Calculated properties

| Crystal | Symmetry | System | Functional | Remark | Result |
|---|---|---|---|---|---|
| an α-In2Se3-type monolayer of AlGaSe3 (Se-Al-Se-Ga-Se from the bottom) | - | the polar form is the one with its fourfold metal below, uniform polarization reversal at fixed lattice, starting with the fourfold metal below and sixfold above, s is the path length over all atoms | r²SCAN+rVV10 | not checked against measurements | middle anion height relative to the mean metal height, up positive, at s = 2.46 Å -0.04 Å; middle anion height relative to the mean metal height, up positive, at s = 2.79 Å -0.12 Å; middle anion height relative to the mean metal height, up positive, at s = 3.15 Å -0.21 Å; middle anion height relative to the mean metal height, up positive, at s = 3.47 Å -0.28 Å; middle anion height relative to the mean metal height, up positive, at s = 3.78 Å -0.34 Å; middle anion height relative to the mean metal height, up positive, at s = 4.12 Å -0.38 Å |
| low quartz (silica) | - | Li–Ga complex (Li_i–Ga_Si), charge -1, spin 1/2, about C1 symmetry, nucleus: O with 2 Si at 1.60 to 1.61 Å, 3.35 Å from the atom with the most spin | r²SCAN on HSE06 geometries | this charge is never the stable one; in a test radical the isotropic part was over 25% off the all-electron value | isotropic hyperfine parameter a for ¹⁷O -35.8 MHz; ¹⁷O dipolar hyperfine coupling T (A∥ = a_iso + 2T) -2.18 MHz |
| a-SiBCN containing 8 at.% H (Si28B24N54C8H10 cell) | - | reaction Si-C + CH3OH → Si-OCH3 + H-C of one molecule with one Si-C bond, at one 1.81 Å bond picked as typical, with the attacked Si bonded to 2 N and 2 C, and the leaving C to 2 B and 2 Si at angles of 81°, 104° and 132° to the bond | r²SCAN+rVV10 | the glass is a bond-switching model; other bonds change too; this glass's gap and easiest reactions may be those of defects; rough, as the saddle's unstable mode wasn't resolved; the attacked bond doesn't fully break | transition-state ΔZPE with respect to the free molecule and the bare glass -0.03 eV |
| Al(C2H5)3 on the Al/Rh-terminated (110) surface of RhAl at an initial Cl coverage of 5.9 atoms nm⁻² | - | 1.01 nm² cell | RPBE//rev-vdW-DF2 | the same calculation in rev-vdW-DF2 missed its lab check on clean surfaces; the layer rearranges into a higher form than its reference, and a lower one may exist; it may split as it lands; it binds differently on the clean surface | weakening of adsorption relative to the clean surface (positive if weaker) 0.91 eV |
| thermal ALD of Mo on Mo(111) from Mo((CH3)3CN)2(N(CH3)2)2, then HCOOH | - | doses: 10 Pa for 2 s then 100 Pa for 10 s, with 5 s purges | a mean-field microkinetic model on r²SCAN+rVV10//rev-vdW-DF2 (worse than guessing on published processes) | this model missed its lab check; the model has no sink for the precursor's carbon, so any that stays limits growth; saturation is unsure, as dense layers rebuild the surface; no growth of Mo, with solid C favoured; that may be false, as this functional puts deposition too far uphill | net Mo gain per ALD cycle at a substrate temperature of 100 °C 0.00 atoms/nm² |
| bare, unpassivated (001) surface of the C54 polymorph of TiSi2 | - | C atom (in C3H8N; bonded to 2 H, N and C) of reacted Ti(NEtMe)4 (split into C9H24N3Ti (on Si and Ti) and C3H8N (on Ti)), coverage 0.64 per nm² | r²SCAN on r²SCAN+rVV10 geometries | the thin slab distorts; the surface is metastable, as it has a lower form; other products may be lower | net Bader charge of the carbon atom in the ground state 0.37 e; Q_Bader of C (final state, incl. core-hole charge) -0.74 e; number of electrons gained by the adsorbate on core-hole formation from Bader analysis, which overestimates the charge transfer 0.55 |
| a-In-Zn-O (cation ratio In:Zn = 1:2) | - | In atom (bonded to 6 O at 2.11 to 2.34 Å), defect-free, quenched sample 3 | LAK on r²SCAN geometries | such values missed their lab check, which had only other elements; a learned potential made the glass; the sign means little, as η is near 1 | ¹¹⁵In quadrupolar coupling constant C_Q 165 MHz |
| HZO (HfZrO4) | Pc, #7 | Sc substituting for Hf (Sc_Hf), polar orthorhombic phase, Hf and Zr in alternate (001) planes, charge +1, spin 1, about C1 symmetry, nucleus: Sc with 7 O at 2.08 to 2.25 Å, part of the defect, 2.15 Å from the atom with the most spin | r²SCAN on HSE06 geometries | a lower, rearranged state exists | Voronoi spin population of the atom -0.021 electrons |
| a-In-Ga-O (cation ratio In:Ga = 2:1) | - | H atom (of a hydroxyl; nearest O at 0.987 and 1.86 Å; its O has Ga at 1.90 Å (which has 5 O), In at 2.08 Å (5 O)) at interstitial H (charge +1; as a hydroxyl; nearest metals Ga at 2.5 Å, In at 2.7 Å, In at 2.8 Å, Ga at 3.1 Å and In at 3.1 Å) | LAK on r²SCAN geometries | such values missed their lab check, which had only other elements; a learned potential made the glass; includes a lasting rearrangement of the glass | ²H quadrupole coupling C_Q (eQV_zz/h) 0.227 MHz; EFG asymmetry parameter η 0.09 |
| N* on Co(0001) with 1 ML H* in fcc hollows | - | coverage 1.19 per nm² | vdW-DF2 | at best metastable, as a reacted form is lower in r2SCAN+rVV10 | shortest bond length between an N atom of the adsorbate and an Co atom of the surface 1.79 Å |
| clean (111)-oriented Cu2O surface | - | surface O atom (bonded to Cu, and to C and Al of the adsorbate; 1.1 Å above the adsorbate-free surface's top heavy atom) beside reacted AlMe2(OiPr) (split into C4H10AlO (on Cu and O) and CH3 (on O)), coverage 0.81 per nm² | r²SCAN on r²SCAN+rVV10 geometries | another termination may be more stable; the surface is metastable, as it has a lower form; includes a rearrangement of the slab; other products may be lower | net Bader charge of the oxygen atom in the ground state -1.30 e; Q_Bader of O (final state, incl. core-hole charge) -0.78 e |
| gaseous La(NHMe)3 | - | name: tris(methylamido)lanthanum | CCSD(T)//ωB97X-D3(BJ) | not checked against measurements | ionization energy without geometry relaxation 7.52 eV; adiabatic ionisation energy to the rearranged cation 6.98 eV; adiabatic electron affinity (AEA) 0.25 eV; negative-ion vertical detachment energy 0.37 eV |
| Sn3 cluster adsorbed on monolayer WS2 | - | lowest form found, unreacted with the surface | rev-vdW-DF2 | the same calculation in r2SCAN+rVV10 missed its lab check; the program warned about an electronic state | Eb = (E_slab + n E_atom − E_cluster/slab)/n 2.23 eV |
| a-InGaZnO4 obtained at a quenching rate of 3 K ps⁻¹ | - | In atom (bonded to 5 O; 3.73 Å from the defect) at an O vacancy holding two H (charge 0; as two H on metals; the missing O was bonded to 2 In and 2 Zn; nearest metals In at 2.0 Å, Zn at 2.0 Å, Zn at 2.2 Å, In at 2.7 Å and Ga at 3.3 Å) | r²SCAN | such values missed their lab check, which had only other elements; a learned potential made the glass | ¹¹⁵In quadrupolar coupling constant C_Q -193 MHz; EFG asymmetry parameter η 0.38 |
| an extra C atom in amorphous Al60Ti40 | - | in one cell, at the highest saddle of the easiest endless path, with nearby atoms Al 1.94, Ti 2.01, Ti 2.01, Ti 2.07, Al 2.13 Å away | r²SCAN | a learned potential made the glass; no mode is imaginary here, as the unstable one also moves the host | vibration frequency of the softest of the three carbon modes in a static host 342 cm⁻¹; C vibrational frequency (host atoms fixed, middle of three modes) 490 cm⁻¹; carbon vibrational wavenumber in the fixed host (highest of three modes) 679 cm⁻¹ |
| bare (110)-oriented tungsten surface | - | surface W atom (bonded to H and 10 W, and to C of the adsorbate; level with the adsorbate-free surface's top heavy atom; one of 3 alike) beside the adsorbed product of the step C5H5* → C5H4* + H* (earlier: Cp is adsorbed alone), coverage 0.88 per nm² | r²SCAN on r²SCAN+rVV10 geometries | the product may have lower forms | net Bader charge of the tungsten atom in the ground state 0.10 e; Q_Bader of W (final state, incl. core-hole charge) -0.47 e; range of initial-state W 4f7/2 core-level shifts among like atoms (max − min) 0.19 eV |
| hafnium carbide (HfC) | Fm-3m, #225 | interstitial F atom (F_i), most stable site, F takes a site of C and pushes that atom out, F next to 6 Hf and 1 C, host C displaced off the lattice sites, F taken from F2 gas | r²SCAN+rVV10 on rescaled r²SCAN geometries | not checked against measurements | solution energy without ZPE correction 0.12 eV; solution energy E_sol with r²SCAN ZPE 0.14 eV |
| bare Ta(110) | - | ordered monolayer of the sulfonic acid C6H6O3S (R-SO3H → RSO3* + ½ H2, R = phenyl), 3.72 molecules per nm², 2 per cell | r²SCAN+rVV10 on rev-vdW-DF2 geometries | this kind of calculation missed its lab check; such changes were mostly too negative; a ring has leant over, and binds through its carbons | work function change upon coating -0.20 eV |
| ordered Ga$_{0.5}$Al$_{0.5}$Sb | P-4m2 | Bi replacing Al, an ordered alloy, with the pure elements as reservoirs | r²SCAN+rVV10 with HSE06 band edges | not checked against measurements | formation energy for EF in the middle of the band gap 1.84 eV; preferred defect charge q with the electron chemical potential at mid-gap 1 e |
| bare Ir(111) | - | band of the Hf-N stretch of N bonded to two C, Hf and Ir (mixed with the skeletal bend at N bonded to two C, Hf and Ir; one mode per cell) at the reacting site after the step Hf(NMe2)4 → Hf(NMe2)3* + NMe2*, 1.0 nm² cell | r²SCAN+rVV10 | not checked against measurements; the product may have lower forms | IIR per cell (E ⊥ surface) 1.0 km/mol |
| O2(ads) on RuAl(110) with Al/Ru termination | - | - | detailed balance with unit sticking on optB88-vdW//rev-vdW-DF2 | the same calculation in rev-vdW-DF2 missed its lab check on binding energies; some starts fell apart, so it may be short-lived | log10 of the rate constant for desorption in s⁻¹ at 200 °C -7.4; log10 of the rate constant for desorption in s⁻¹ at 300 °C -3.3; log10 of the rate constant for desorption in s⁻¹ at 400 °C -0.4 |
| amorphous In-Ga-Zn-O (In:Ga:Zn = 3:2:1) | - | O atom (bonded to 1 In, 1 Ga and 1 Zn; 3.94 Å from the defect) at an O vacancy holding one H (charge -1; as H on metal; the missing O was bonded to 3 In; nearest metals In at 1.9 Å, In at 2.0 Å, In at 2.4 Å, In at 3.0 Å and Ga at 3.5 Å) | r²SCAN | such values missed their lab check; a learned potential made the glass; metals trap two of the electrons, and in HSE06 such forms are almost never as stable as charge +1 | ¹⁷O C_Q 4.58 MHz; EFG asymmetry parameter η 0.26 |
| elementary step Al(CH3)2Cl* → Al(CH3)2* + Cl* on NiAl(110) (Al/Ni termination, Ni precoverage 22.4 nm⁻²) | - | 0.94 nm² cell | RPBE//rev-vdW-DF2 | the surface itself rearranges; the program warned about an electronic state; the layer rearranges into a higher form than its reference, and a lower one may exist | forward barrier Ea,fwd, referenced to the adsorbed reactant 0.80 eV |
| amorphous SiCN:H dielectric whose H atomic fraction is 21% (represented by Si46N32C26H28) | - | reaction Si-C + H2 → Si-H + H-C of one molecule with one Si-C bond, at one 1.9 Å bond picked for a low product, with the attacked Si bonded to 2 N and 2 C, and the leaving C to 3 Si at angles of 110° and 117° to the bond | r²SCAN on r²SCAN+rVV10 geometries | barely checked against measurements; the glass is a bond-switching model; other bonds change too; this glass's gap and easiest reactions may be those of defects; probably about 0.2 eV too low, to judge by coupled cluster on molecules | energy of the activated complex relative to the free gas and the bare glass 2.53 eV; reaction barrier measured from the molecule's most stable state beside the bond 1.64 eV |